{"compound": "w-AlN", "system": "Au_Al, net charge: +1, number of unpaired electrons: 3", "method": "PBEsol (partly with r²SCAN force constants) + T-matrix", "remark": "not checked against measurements; the defect's scattering is probably a little low; a charged defect's resonance can depend on the cell's size; leaves out scattering by the defect's spin or reorientation; from a small supercell, whose images affect the defect strongly", "lowest resonant phonon-scattering frequency (sharp or broad, from the scattering phase shifts) [THz]": 2.2}